First-principles data

ClIRb (space group #2) by DFT (LDA) (remark: doubtful) → formation energy per atom -1.6 eV per atom
C2Nb3 (space group #167) by DFT-HSE06 → formation energy per atom -0.7 eV per atom
Ga4TeSe2S (space group Cm) by HSE06+D3(BJ) → formation energy per atom -0.6 eV per atom
In3AlN2Sb2 (space group Cm) by optB88-vdW (remark: doubtful: it includes the strain energy of another functional's geometry) → formation energy per atom 0.1 eV per atom